First-principles data

wurtzite indium monoantimonide (101̄0) surface, 15.9 Å thin film / r2SCAN / E_vac − E_VBM: 4.7 eV; vs measured: InSb (F-43m): ionisation energy 4.8 eV (sum of gap and electron affinity)